Simulation summary

compound & space group & system & theory & remark & substitution energy E$_{sub}$ [eV] \\
\hline
Ti$_{2}$GaC MAX phase & P6$_{3}$/mmc & Cl$_{C}$ center, 1 out of 8 & MACE-MPA-0 (machine-learned potential) & - & 1.80 \\
Ag$_{2}$O$_{3}$ (silver(III) oxide) & Fdd2 & Cr$_{Ag}$ center, 1 out of 12 & r²SCAN+rVV10 & - & -4.87 \\
Ti$_{6}$Al$_{2}$N & Fm$\bar{3}$m & titanium-site vanadium, 1 out of 24 & PET-OMat-S (machine-learned potential) & - & 0.43 \\
PbSe$_{2}$ (lead diselenide) & Pa$\bar{3}$ & Te$_{Se}$ center, 1 out of 16 & HSE & doubtful: it includes the strain energy of another functional's geometry & 0.19 \\
D022 VPd$_{3}$ & - & Au$_{Pd}$ center (site 1 of 2), 1 out of 24 & HSE & doubtful: it includes the strain energy of another functional's geometry & 0.20 \\
Sb$_{2}$Te$_{3}$ (antimony telluride) & Fdd2 & Pb$_{Sb}$ center, 1 out of 12 & GGA-PBEsol & doubtful & -0.28 \\
Mg$_{4}$IrCu & I422 & Pb$_{Mg}$ center, 1 out of 32 & r²SCAN+SOC & doubtful: it includes the strain energy of another functional's geometry & 0.58 \\
CaS$_{2}$O$_{6}$ & - & Sc$_{Ca}$ center in a sheet, 1 out of 4 & HSE & - & 1.88 \\
MgPb$_{2}$SnS$_{4}$ & P$\bar{1}$ & Bi$_{Mg}$ center, 1 out of 4 & GGA-PBEsol & doubtful & 2.45 \\
Ga$_{2}$S$_{2}$Te & I4$_{1}$md & Hf$_{Ga}$ center, 1 out of 16 & DFT-LDA & doubtful: it includes the strain energy of another functional's geometry & 0.24 \\
LaYGaAl & F$\bar{4}$3m & Ge$_{Al}$ center, 1 out of 16 & DFT-LDA & doubtful: it includes the strain energy of another functional's geometry & -0.73 \\
ZrS$_{3}$ (zirconium trisulfide) & P2$_{1}$/m & Ge$_{S}$ center (site 2 of 3), 1 out of 24 & rev-vdW-DF2 & doubtful & 1.91 \\
Y$_{2}$ScGa$_{9}$ & P4/mmm & Lu$_{Y}$ center, 1 out of 4 & SevenNet-l3i5 (machine-learned potential) & - & 0.22 \\
TiPdTe4 & P-3m1 & Ni substituting for Pd, 1 in 4 & rVV10 & - & 0.21 \\
ZnIn$_{2}$S$_{2}$Se$_{2}$ & P1 & Cd$_{Zn}$ center, 1 out of 5 & r²SCAN & - & 0.24 \\
W$_{2}$ReO$_{9}$ & Cmmm & Nb$_{W}$ center, 1 out of 4 & r²SCAN & - & -1.69 \\
monoclinic barium bismuthate & C2/m & Ti$_{Bi}$ center (site 2 of 2), 1 out of 6 & r²SCAN+D3(BJ) & - & -6.24 \\
Fe$_{3}$Al$_{2}$Si$_{3}$ & P$\bar{1}$ & Ge$_{Si}$ center (6-fold site), 1 out of 12 & HSE & - & 0.64 \\
Hf$_{3}$Ge$_{2}$ & P4/mbm & Li$_{Hf}$ center (4-fold site), 1 out of 18 & r²SCAN+rVV10 & doubtful: it includes the strain energy of another functional's geometry & 1.26 \\
V$_{2}$Se$_{3}$ & Cm & Mn$_{V}$ center (site 2 of 3), 1 out of 12 & r²SCAN & doubtful: the cells may be in different spin or electronic states, so their differences needn't come from the stated change & -4.59 \\
Al6P5Sb & C2 & Ge substituting for Sb, 1 in 4 & optB88-vdW & doubtful: it includes the strain energy of another functional's geometry & 1.03 \\
Si$_{2}$GeSn & Fmm2 & In$_{Si}$ center, 1 out of 16 & r²SCAN+rVV10 & doubtful & 0.17 \\
Na2MoO4 & Fddd & Cr substituting for Mo, 1 in 4 & r²SCAN & doubtful & 1.01 \\
TiCoSi & P$\bar{6}$2m & Ag$_{Si}$ center (next to 3 Co and 6 Ti), 1 out of 9 & PET-OMat-S (machine-learned potential) & - & 3.47 \\